DFT results

Q: What does DFT-PBEsol give for Al₉CoNi₅ in R3?
A: The mean density of states in a window of roughly ±0.4 eV centred on EF is 0.346 states/eV per atom and the ΔE_mix vs. P3̄m1 Co₂Al₃ and P3̄m1 Ni₂Al₃ is -5.332 meV atom⁻¹.

Task: estimate the DFT-PBEsol result for neutral antisite In on the Pd sublattice (InPd) (next to 6 Au, 2 In and 4 Pd) in Au₅InPd₆ in Immm (36-atom simulation cell).
Answer: mean density of states in a window of roughly ±0.4 eV centred on EF 0.405 states/eV per atom

Task: estimate the DFT-r2SCAN result for a Sr-on-Ba substitution (SrBa) in BaGa₃In₄ in P4/mmm (1/4 substitution).
Answer: mean density of states in a window of roughly ±0.4 eV centred on EF 0.311 states/eV per atom

Task: estimate the r²SCAN+D3(BJ)-ATM result for a neutral vacant vanadium site (Va_V) in N₄Nb₂TaV in P3m1 (32-atom simulation cell).
Answer: mean density of states in a window of roughly ±0.4 eV centred on EF 0.280 states/eV per atom, spin polarization around the Fermi energy 36.10 %, total spin magnetic moment of the cell 1.624 Bohr magnetons and highest spin moment of any atom 0.583 Bohr magnetons